First-principles data

r²SCAN predicts that Zn3InN3 (zinc indium nitride) in I41/amd has a net magnetic moment μ of 0.00 μ_B/atom.

r²SCAN gives La3Au4 in R-3 a net magnetic moment μ of 0.00 μ_B/atom.

r²SCAN+U gives Cu3Be2O5 (copper beryllium oxide) in Pmmm a net magnetic moment μ of 0.00 μ_B/atom.

r²SCAN predicts that LaGa3O6 (lanthanum gallium oxide) in Pna21 has a net magnetic moment μ of 0.00 μ_B/atom.

r²SCAN predicts that CaRuSe5Si in P21 has a net magnetic moment μ of 0.00 μ_B/atom.

r²SCAN+rVV10 predicts that MgMnTa2Se6 in P1 (remark: the magnetic order is undecided) has a net magnetic moment μ of 0.19 μ_B/atom.

r²SCAN+rVV10 predicts that C2N2Se2 in P212121 has a net magnetic moment μ of 0.00 μ_B/atom.

r²SCAN gives InVO3 (indium vanadium oxide) in Pm-3m (remark: the magnetic order is undecided) a net magnetic moment μ of 0.23 μ_B/atom.

r²SCAN gives Ga2MoO5 (gallium molybdenum oxide) in Pnnm a net magnetic moment μ of 0.00 μ_B/atom.

r²SCAN predicts that Sc3InN4 in Amm2 has a net magnetic moment μ of 0.00 μ_B/atom.

r²SCAN+rVV10 predicts that BaYCuO3 in Cmce has a net magnetic moment μ of 0.00 μ_B/atom.

r²SCAN+rVV10 predicts that TiRuTeO7 in P21212 has a net magnetic moment μ of 0.00 μ_B/atom.